Computed values

compound  system  functional  remark  result
N in place of one Si atom 2.1 Å below the Sc-terminated ScSi(010) surface  axes c < a < b  RPBE on rescaled rev-vdW-DF2 geometries  the same calculation in rev-vdW-DF2 missed its lab check on pure metals; run without spin, though it may be magnetic  substitution energy of N for Si (N referenced to gas-phase NH3 minus 3/2 H2, Si to solid Si) 1.75 eV; segregation energy E_seg with respect to the same type of site at a depth of 5.4 Å (negative if this site is favoured) -0.33 eV
substitutional Ti at a top-layer Al site of the Al-terminated γ-TiAl(110) surface  indices given with respect to the four-atom unit cell  RPBE on rescaled rev-vdW-DF2 geometries  the same calculation in rev-vdW-DF2 missed its lab check on pure metals  E_f(Ti_Al) with respect to solid Ti and Al 0.90 eV; segregation energy E_seg with respect to the same type of site at a depth of 5.5 Å (negative if this site is favoured) -0.01 eV
sulfur replacing one aluminum atom in the outermost layer of the (110) surface of NiAl terminated by aluminum and nickel  S moves off-site on relaxation  RPBE on rescaled rev-vdW-DF2 geometries  the same calculation in rev-vdW-DF2 missed its lab check on pure metals  E_sub (S from H2S(g) − H2(g), Al to Al(s)) 0.94 eV; segregation energy E_seg with respect to the same type of site at a depth of 4.2 Å (negative if this site is favoured) -1.91 eV
Pt in place of one Si atom 0.6 Å below the Si-terminated hexagonal MoSi2(10-11) surface  -  r2SCAN+rVV10 on rescaled rev-vdW-DF2 geometries  the same calculation in rev-vdW-DF2 missed its lab check on pure metals  E_f(Pt_Si) with respect to solid Pt and Si 0.34 eV; segregation energy E_seg with respect to the same type of site at a depth of 4.5 Å (negative if this site is favoured) -1.09 eV
one oxygen atom incorporated on the aluminum sublattice of Al3Sc at 2.5 Å below the Al/Sc-terminated (111) face  O moves off-site on relaxation  rev-vdW-DF2  this method missed its lab check on pure metals; metastable, as the impurity lies lower away from the site  E_sub (O from H2O(g) − H2(g), Al to Al(s)) 0.09 eV; segregation energy E_seg with respect to the same type of site at a depth of 4.9 Å (negative if this site is favoured) -0.15 eV
single scandium atom substituted into the ruthenium lattice 2.1 Å beneath the (0001) face  -  r2SCAN+rVV10 on rescaled rev-vdW-DF2 geometries  the same calculation in rev-vdW-DF2 missed its lab check on pure metals  E_f(Sc_Ru) with respect to solid Sc and Ru -0.64 eV; segregation energy E_seg with respect to the same type of site at a depth of 4.2 Å (negative if this site is favoured) -0.46 eV
Si on Ta's site in amorphous Ta36Si14N50  mean over sites  RPBE on r2SCAN geometries  not checked against measurements; a learned potential made the glass; only 1 site gave a value  E_sub (vs. bulk Si and bulk Ta) 1.02 eV
Cu in place of one Rh atom in the top plane of the Rh(100) surface  -  r2SCAN+rVV10 on rescaled rev-vdW-DF2 geometries  the same calculation in rev-vdW-DF2 missed its lab check on pure metals  E_f(Cu_Rh) with respect to solid Cu and Rh -0.14 eV; segregation energy E_seg with respect to the same type of site at a depth of 3.7 Å (negative if this site is favoured) -0.54 eV
one zinc atom incorporated on the aluminum sublattice of IrAl at 4.4 Å below the Al/Ir-terminated (110) face  -  BEEF-vdW on rescaled rev-vdW-DF2 geometries  the same calculation in rev-vdW-DF2 missed its lab check on pure metals  E_f(Zn_Al) with respect to solid Zn and Al 1.33 eV
Pt in place of one Si atom in the top plane of the Ni/Si-terminated NiSi(010) surface  axes b < a < c  BEEF-vdW on rescaled rev-vdW-DF2 geometries  the same calculation in rev-vdW-DF2 missed its lab check on pure metals  E_f(Pt_Si) with respect to solid Pt and Si 0.28 eV; segregation energy E_seg with respect to the same type of site at a depth of 5.0 Å (negative if this site is favoured) -1.13 eV
Si-terminated CoSi2(111) slab with Ir substituted at one Si site 6.1 Å below the surface  -  rev-vdW-DF2  this method missed its lab check on pure metals; the thin clean slab is slightly more stable with its upper planes slid  E_f(Ir_Si) with respect to solid Ir and Si 0.36 eV
single bromine atom substituted into the molybdenum lattice 3.0 Å beneath the (100) face  -  rev-vdW-DF2  this method missed its lab check on pure metals  E_f(Br_Mo) vs. HBr(g) − 0.5 H2(g) and solid Mo 3.12 eV; segregation energy E_seg with respect to the same type of site at a depth of 4.6 Å (negative if this site is favoured) -0.74 eV
single Sn_Ir defect on a site 0.7 Å under the stepped (211) surface of Ir  -  BEEF-vdW on rescaled rev-vdW-DF2 geometries  the same calculation in rev-vdW-DF2 missed its lab check on pure metals  substitution energy E_sub (Sn from solid α-Sn, Ir to solid Ir) -1.36 eV; segregation energy E_seg with respect to the same type of site at a depth of 4.6 Å (negative if this site is favoured) -2.11 eV
Si-terminated IrSi(011) slab with N substituted at one Si site 4.5 Å below the surface  lattice constants ordered b < a < c, nitrogen displaced from the site upon relaxation  BEEF-vdW on rescaled rev-vdW-DF2 geometries  the same calculation in rev-vdW-DF2 missed its lab check on pure metals  substitution energy of N for Si (N referenced to gas-phase NH3 minus 3/2 H2, Si to solid Si) 5.19 eV
single sulfur atom substituted into the copper lattice 5.4 Å beneath the (100) face  -  BEEF-vdW on rescaled rev-vdW-DF2 geometries  the same calculation in rev-vdW-DF2 missed its lab check on pure metals  E_sub (S from H2S(g) − H2(g), Cu to Cu(s)) 0.69 eV
N in place of one W atom 1.5 Å below the W(100) surface  N relaxes off the site  r2SCAN+rVV10 on rescaled rev-vdW-DF2 geometries  the same calculation in rev-vdW-DF2 missed its lab check on pure metals; metastable, as a structure with a displaced host atom lies over 1 eV lower  substitution energy of N for W (N referenced to gas-phase NH3 minus 3/2 H2, W to solid W) 0.53 eV; segregation energy E_seg with respect to the same type of site at a depth of 4.6 Å (negative if this site is favoured) -2.76 eV